First-principles data

PBEsol run on B at the Σ13 (510)[001] STGB in bcc Mo, solute coverage of one atom per 0.76 nm² (remark: only its sign in r2SCAN was checked against measurements) finished: free-surface minus interface segregation energy per solute atom (Rice-Wang, negative = embrittling), with the most stable site on either fracture surface = 0.90 eV